Calculated properties

a-SiO₂ (4.1 OH/nm²), reaction O-H* + MoCl5 → O-MoCl4* + HCl, surface cell area 1.45 nm², p = 10 Pa
functional: transition-state theory on rev-vdW-DF2//r²SCAN+rVV10
remark: this method missed its lab check on sticking probabilities; a lower path may exist; one patch of a glass that a learned potential made; the slab has a lower form
Arrhenius activation energy of the reaction from the adsorbed state (250 °C): 0.54 eV
log10 of the rate constant of the reaction from the adsorbed state in s⁻¹ (250 °C): 8.1
log10 of the reverse rate constant in s⁻¹ (250 °C): 9.8
log10 of the reaction probability per collision (250 °C): -2.0

bare Ru(0001), reaction CHO2* + H2O → HCOOH + OH* at a full inhibitor layer of HCOOH (bound by HCOOH → CHO2* + ½ H2; 7.6 per nm²), 1.57 nm² cell, gas at 10 Pa
functional: transition-state theory on r²SCAN+rVV10
remark: this method missed its lab check on layers' densities and losses
Arrhenius activation energy of the reaction from the adsorbed state (250 °C): 1.84 eV
log10 of the prefactor of the reaction from the adsorbed state in s⁻¹ (250 °C): 13.1
log10 of the rate constant of the reaction from the adsorbed state in s⁻¹ (250 °C): -4.6
log10 of the reaction probability per collision (250 °C): -12.5